DFT results

compound	space group	system	functional	remark	result
MgHfN2	I41/amd	+2.4% uniaxial strain along [100]	SCAN0	-	theoretical direct band gap 2.670 eV
MgLu3O	Pm-3m	-	HSE06	without LO-TO splitting	maximum zone-center phonon frequency (no LO-TO splitting) 352 cm⁻¹
GaInAl2N4	Amm2	-	r²SCAN	-	ΔHf -0.9 eV atom⁻¹
NiIrBa2O6	Fm-3m	+2% (001) biaxial strain	HSE06	-	V/N 13 Å3/atom
Rb2SiCl6	Fm-3m	-	HSE06	-	V/N 28 Å3/atom
SrGeCl	R-3m	-	PET-MAD-S 1.6 (machine-learned potential)	-	bulk elastic modulus 22 GPa
CaMgO2	Pmmn	-	r²SCAN	without LO-TO splitting	maximum zone-center phonon frequency (no LO-TO splitting) 551 cm⁻¹
Mg2RbCsSb2	P4mm	-	vdW-DF3-opt1	-	lowest q = 0 optical phonon frequency ν_opt (minus sign if imaginary) 56.97 cm⁻¹